According to GGA-PBEsol, ordered ZnTe0.5Se0.5 (space group Cm) has a longitudinal wave velocity of the polycrystalline aggregate of 3.228 km s⁻¹, a transverse sound velocity vt of the polycrystalline aggregate of 1.368 km s⁻¹ and a ΘD (elastic) of 148.4 K.

According to r²SCAN, Ti6Rh2Mn3Co (space group I4mm) has a longitudinal wave velocity of the polycrystalline aggregate of 6.650 km s⁻¹, a transverse sound velocity vt of the polycrystalline aggregate of 3.558 km s⁻¹ and a ΘD (elastic) of 497.0 K.

According to GGA-PBEsol, NbCoMo4 (space group Cmmm) has a longitudinal wave velocity of the polycrystalline aggregate of 6.042 km s⁻¹, a transverse sound velocity vt of the polycrystalline aggregate of 3.041 km s⁻¹ and a ΘD (elastic) of 412.1 K.

At the PET-OMAD-S (machine-learned potential) level, TiPdSi (space group F-43m) shows a longitudinal wave velocity of the polycrystalline aggregate of 6.094 km s⁻¹, a transverse sound velocity vt of the polycrystalline aggregate of 3.007 km s⁻¹ and a ΘD (elastic) of 395.9 K.

At the GGA-PBEsol level, BaSrSnS4 (space group Ama2) shows a longitudinal wave velocity of the polycrystalline aggregate of 3.683 km s⁻¹, a transverse sound velocity vt of the polycrystalline aggregate of 2.039 km s⁻¹ and a ΘD (elastic) of 223.4 K.

At the GGA-PBEsol level, La4Pt4MgCd (space group C2/m) shows a longitudinal wave velocity of the polycrystalline aggregate of 3.533 km s⁻¹, a transverse sound velocity vt of the polycrystalline aggregate of 1.681 km s⁻¹ and a ΘD (elastic) of 197.6 K.

According to MACE-MPA-0 (machine-learned potential), Mn8N (space group Fm-3m) has a longitudinal wave velocity of the polycrystalline aggregate of 5.567 km s⁻¹, a transverse sound velocity vt of the polycrystalline aggregate of 2.837 km s⁻¹ and a ΘD (elastic) of 428.6 K.

According to GGA-PBEsol, LaSc3 (space group Cmmm) has a longitudinal wave velocity of the polycrystalline aggregate of 4.404 km s⁻¹, a transverse sound velocity vt of the polycrystalline aggregate of 2.610 km s⁻¹ and a ΘD (elastic) of 292.1 K.

At the GGA-PBEsol level, RhCuAg4 (space group Pmmm) shows a longitudinal wave velocity of the polycrystalline aggregate of 4.298 km s⁻¹, a transverse sound velocity vt of the polycrystalline aggregate of 1.960 km s⁻¹ and a ΘD (elastic) of 265.2 K.

According to GGA-PBEsol, InAl3P2Sb2 (space group Cmm2) has a longitudinal wave velocity of the polycrystalline aggregate of 5.121 km s⁻¹, a transverse sound velocity vt of the polycrystalline aggregate of 2.817 km s⁻¹ and a ΘD (elastic) of 316.9 K.

According to MACE-MPA-0 (machine-learned potential), ScPdAgZn (space group F-43m) has a longitudinal wave velocity of the polycrystalline aggregate of 3.760 km s⁻¹, a transverse sound velocity vt of the polycrystalline aggregate of 1.394 km s⁻¹ and a ΘD (elastic) of 182.6 K.

According to GGA-PBEsol, Mg6SO3Se2 (space group P1) has a longitudinal wave velocity of the polycrystalline aggregate of 5.179 km s⁻¹, a transverse sound velocity vt of the polycrystalline aggregate of 2.320 km s⁻¹ and a ΘD (elastic) of 301.9 K.

According to GGA-PBEsol, Mg2HgSn (space group Fm-3m) has a longitudinal wave velocity of the polycrystalline aggregate of 3.333 km s⁻¹, a transverse sound velocity vt of the polycrystalline aggregate of 1.698 km s⁻¹ and a ΘD (elastic) of 202.3 K.

According to GGA-PBEsol, Ta2Ti2CN3 (space group Pm) has a longitudinal wave velocity of the polycrystalline aggregate of 7.215 km s⁻¹, a transverse sound velocity vt of the polycrystalline aggregate of 4.175 km s⁻¹ and a ΘD (elastic) of 634.3 K.

According to EAM (force field), TiMo2Cu (space group F-43m) has a longitudinal wave velocity of the polycrystalline aggregate of 5.470 km s⁻¹, a transverse sound velocity vt of the polycrystalline aggregate of 2.922 km s⁻¹ and a ΘD (elastic) of 389.0 K.

According to GGA-PBEsol, B5P2AsBiSb (space group P1) has a longitudinal wave velocity of the polycrystalline aggregate of 6.867 km s⁻¹, a transverse sound velocity vt of the polycrystalline aggregate of 4.364 km s⁻¹ and a ΘD (elastic) of 585.7 K.

At the GGA-PBEsol level, Sr2AlIn3 (space group Cm) shows a longitudinal wave velocity of the polycrystalline aggregate of 3.751 km s⁻¹, a transverse sound velocity vt of the polycrystalline aggregate of 2.183 km s⁻¹ and a ΘD (elastic) of 238.4 K.

At the GGA-PBEsol level, BaSr2Ca2Mg (space group I-4m2) shows a longitudinal wave velocity of the polycrystalline aggregate of 3.121 km s⁻¹, a transverse sound velocity vt of the polycrystalline aggregate of 1.746 km s⁻¹ and a ΘD (elastic) of 164.1 K.

According to GGA-PBEsol, Li2Mg2InGaO6 (space group C2) has a longitudinal wave velocity of the polycrystalline aggregate of 7.271 km s⁻¹, a transverse sound velocity vt of the polycrystalline aggregate of 4.328 km s⁻¹ and a ΘD (elastic) of 672.2 K.

At the GGA-PBEsol level, Ca6GeO8 (space group Fm-3m) shows a longitudinal wave velocity of the polycrystalline aggregate of 7.673 km s⁻¹, a transverse sound velocity vt of the polycrystalline aggregate of 4.521 km s⁻¹ and a ΘD (elastic) of 623.8 K.

At the PET-OMAD-S (machine-learned potential) level, Cd4LaY (space group F-43m) shows a longitudinal wave velocity of the polycrystalline aggregate of 3.501 km s⁻¹, a transverse sound velocity vt of the polycrystalline aggregate of 1.843 km s⁻¹ and a ΘD (elastic) of 213.0 K.

At the r²SCAN level, Cs4Ag2CuAuTe4 (space group Imm2) shows a longitudinal wave velocity of the polycrystalline aggregate of 2.896 km s⁻¹, a transverse sound velocity vt of the polycrystalline aggregate of 1.640 km s⁻¹ and a ΘD (elastic) of 163.6 K.

At the GGA-PBEsol level, ScZn2SbSO5 (space group P1) shows a longitudinal wave velocity of the polycrystalline aggregate of 6.516 km s⁻¹, a transverse sound velocity vt of the polycrystalline aggregate of 3.383 km s⁻¹ and a ΘD (elastic) of 487.2 K.

Experimentally, AgCl (Fm-3m) has a longitudinal speed of sound of 3.132 km/s (rock salt, 293 K, Hill average of single-crystal constants, ultrasonic pulse), a transverse speed of sound of 1.206 km/s (rock salt, 300 K, Hill average of single-crystal constants, ultrasonic pulse) and a Debye temperature of 183 K (298 K, calorimetric, fitted to room-temperature data). According to PET-OMAD-S (machine-learned potential), rocksalt silver monochloride has a longitudinal wave velocity of the polycrystalline aggregate of 3.297 km s⁻¹, a transverse sound velocity vt of the polycrystalline aggregate of 1.163 km s⁻¹ and a ΘD (elastic) of 144.6 K.

At the GGA-PBEsol level, Li2HF (space group C2/m) shows a longitudinal wave velocity of the polycrystalline aggregate of 8.100 km s⁻¹, a transverse sound velocity vt of the polycrystalline aggregate of 5.168 km s⁻¹ and a ΘD (elastic) of 844.6 K.

At the GGA-PBEsol level, Ti4Co3Cu (space group Pmmm) shows a longitudinal wave velocity of the polycrystalline aggregate of 5.888 km s⁻¹, a transverse sound velocity vt of the polycrystalline aggregate of 2.651 km s⁻¹ and a ΘD (elastic) of 379.1 K.

At the GGA-PBEsol level, Ir3PtSn8 (space group Pm-3m) shows a longitudinal wave velocity of the polycrystalline aggregate of 4.018 km s⁻¹, a transverse sound velocity vt of the polycrystalline aggregate of 1.881 km s⁻¹ and a ΘD (elastic) of 226.8 K.

At the GGA-PBEsol level, Ba2MgSe3 (space group Immm) shows a longitudinal wave velocity of the polycrystalline aggregate of 3.775 km s⁻¹, a transverse sound velocity vt of the polycrystalline aggregate of 2.021 km s⁻¹ and a ΘD (elastic) of 215.8 K.

According to HSE, Au4Ca4BiSb3 (space group P-43m) has a longitudinal wave velocity of the polycrystalline aggregate of 3.553 km s⁻¹, a transverse sound velocity vt of the polycrystalline aggregate of 1.948 km s⁻¹ and a ΘD (elastic) of 217.6 K.

According to r²SCAN, Si3C (space group P31m) has a longitudinal wave velocity of the polycrystalline aggregate of 10.15 km s⁻¹, a transverse sound velocity vt of the polycrystalline aggregate of 6.202 km s⁻¹ and a ΘD (elastic) of 831.6 K.

According to HSE, CsK3Pb4O6 (space group R3) has a longitudinal wave velocity of the polycrystalline aggregate of 2.441 km s⁻¹, a transverse sound velocity vt of the polycrystalline aggregate of 1.425 km s⁻¹ and a ΘD (elastic) of 163.6 K.

At the PET-OMat-S (machine-learned potential) level, Ti6IrBi (space group Pm-3) shows a longitudinal wave velocity of the polycrystalline aggregate of 4.841 km s⁻¹, a transverse sound velocity vt of the polycrystalline aggregate of 2.365 km s⁻¹ and a ΘD (elastic) of 307.0 K.